ZrO2 (P42/nmc), interstitial Li
functional: HSE06 hybrid DFT
remark: further charges may be stable
trap level Et − Ev (+1/0): 5.72 eV
trap depth Ec − Et (+1/0): 0.01 eV

MnSn2Br6 (C2/m)
functional: r²SCAN+U+rVV10
cell volume per atom: 29.5 Å³/atom